Task: estimate the DFT-PBE result for KHg2 [Imma] (-2.4% uniaxial strain along [100]).
Answer: longest distance from Hg to its first shell of neighbours 3.232 Å and mean transverse strain 1.065 %

Q: What does DFT-PBEsol give for Cd4HgSe2Te3 [Imm2] (biaxial ε∥ = +1%, (100) plane)?
A: The longest distance from Hg to its first shell of neighbours is 2.815 Å and the strain normal to the (100) plane is -0.940 %.

Task: estimate the DFT-PBE result for MgCd2HgSe4 [Pmm2].
Answer: longest distance from Hg to its first shell of neighbours 2.712 Å

Task: estimate the DFT-r2SCAN result for MgZnHgTe3 [Imm2].
Answer: longest distance from Hg to its first shell of neighbours 2.838 Å

Task: estimate the DFT-PBE result for HgSnCO [R3m] (+5.4% shear strain between [1-100] and [0001]) (remark: doubtful).
Answer: longest distance from Hg to its first shell of neighbours 2.591 Å

Q: What does DFT-PBEsol give for Hg2ZnTe3 [C2] (uniaxial [001] strain of -0.5%)?
A: The longest distance from Hg to its first shell of neighbours is 2.736 Å and the mean transverse strain is 0.179 %.

Task: estimate the DFT-r2SCAN result for HgSTe4 [Pmmn].
Answer: longest distance from Hg to its first shell of neighbours 3.195 Å

Q: What does DFT-PBE give for AuHgSn8 [C222]?
A: The longest distance from Hg to its first shell of neighbours is 3.097 Å.

Task: estimate the DFT-r2SCAN result for H2HgSnO4 [Pmc21] (biaxial ε∥ = +2%, (001) plane).
Answer: longest distance from Hg to its first shell of neighbours 2.616 Å and strain normal to the (001) plane -1.959 %

Q: What does DFT-PBEsol give for PbHg2ZnTe4 [Pmm2] (biaxial ε∥ = +1%, (001) plane)?
A: The longest distance from Hg to its first shell of neighbours is 2.948 Å and the strain normal to the (001) plane is -1.623 %.

Task: estimate the DFT-r2SCAN result for HgZnS2 [Cm] (-1.5% uniaxial strain along [010]).
Answer: longest distance from Hg to its first shell of neighbours 2.561 Å and mean transverse strain 0.468 %

Task: estimate the DFT-PBE result for Ba2Pd7Hg3O14 [C2/m] (uniaxial [001] strain of +1.2%).
Answer: longest distance from Hg to its first shell of neighbours 2.414 Å and mean transverse strain -0.622 %

Q: What does rev-vdW-DF2 give for HgAsNI2 [Amm2] (at 6 gigapascals)?
A: The longest distance from Hg to its first shell of neighbours is 2.081 Å and the change in volume is -22.26 %.

Q: What does DFT-PBEsol give for MnHg2Ga2 [Fmmm] (-3.6% biaxial strain in the (001) plane) (remark: not the ground state)?
A: The longest distance from Hg to its first shell of neighbours is 2.908 Å and the strain normal to the (001) plane is 2.276 %.

Task: estimate the DFT-PBE result for CsK3Hg4Sb4 [P2/m] (uniaxial [100] strain of +4.5%).
Answer: longest distance from Hg to its first shell of neighbours 2.906 Å and mean transverse strain -1.185 %

Task: estimate the DFT (LDA) result for Hg3Zn5S8 [Pm] (uniaxial [010] strain of +2%).
Answer: longest distance from Hg to its first shell of neighbours 2.516 Å and mean transverse strain -0.662 %

Task: estimate the DFT-PBE result for MgHg3S3Se [Pm] (biaxial ε∥ = -2%, (001) plane).
Answer: longest distance from Hg to its first shell of neighbours 2.666 Å and strain normal to the (001) plane 2.198 %

Task: estimate the DFT-PBE result for Cd4HgZnS6 [Cm] (at 1 gigapascals).
Answer: longest distance from Hg to its first shell of neighbours 2.569 Å and change in volume -1.728 %

Q: What does DFT-PBEsol give for CdHgZn3Te5 [Cm] (uniaxial [001] strain of +2%)?
A: The longest distance from Hg to its first shell of neighbours is 2.814 Å and the mean transverse strain is -0.749 %.

Task: estimate the DFT-r2SCAN result for MgCdHg2Te4 [Pmm2] (uniaxial [001] strain of +1.5%).
Answer: longest distance from Hg to its first shell of neighbours 2.857 Å and mean transverse strain -0.592 %